At the r2SCAN level, a TmPtGa5(112) slab (P4/mmm) shows a r2SCAN molecular adsorption energy of H2 of -0.26 eV.
At the r2SCAN level, a Ba2SrIrO6(010) slab (C2/m) shows a r2SCAN molecular adsorption energy of H2 of -0.17 eV.
According to r2SCAN, an Er4Sb3Se(01-18) slab (R-3m) has a r2SCAN molecular adsorption energy of H2 of -0.22 eV.
At the r2SCAN level, a NiAs-type TiSb(10-10) slab shows a r2SCAN molecular adsorption energy of H2 of -0.37 eV.
At the r2SCAN level, a Sc4ZrO(110) slab (C2/c) shows a r2SCAN molecular adsorption energy of H2 of -0.14 eV.
At the r2SCAN level, a ScHf2N3(010) slab (Immm) shows a r2SCAN molecular adsorption energy of H2 of -0.10 eV.
According to r2SCAN, a TiTa2B4(112) slab (Immm) has a r2SCAN molecular adsorption energy of H2 of -0.49 eV.
According to r2SCAN, a Sc3SbTe2(001) slab (Immm) has a r2SCAN molecular adsorption energy of H2 of -0.28 eV.
At the r2SCAN level, a MgRu2O6(110) slab (P42/mnm) shows a r2SCAN molecular adsorption energy of H2 of -0.22 eV.
According to r2SCAN, a Pr3BiO6(21-31) slab (R-3) has a r2SCAN molecular adsorption energy of H2 of -0.18 eV.
At the r2SCAN level, the (101) surface of ThZn12 (I4/mmm) shows a r2SCAN molecular adsorption energy of H2 of -0.23 eV.
At the r2SCAN level, a (01-12)-oriented surface of geikielite (MgTiO3) (R-3) shows a r2SCAN molecular adsorption energy of H2 of -0.15 eV.
At the r2SCAN level, a Cu2ZnIn2S5(010) slab (Cm) shows a r2SCAN molecular adsorption energy of H2 of -0.07 eV.
According to r2SCAN, the (100) surface of Ca2GeO4 (Pnma) has a r2SCAN molecular adsorption energy of H2 of -0.14 eV.
According to r2SCAN, the (02-21) surface of CaMg2Ni9 (R-3m) has a r2SCAN molecular adsorption energy of H2 of -0.08 eV.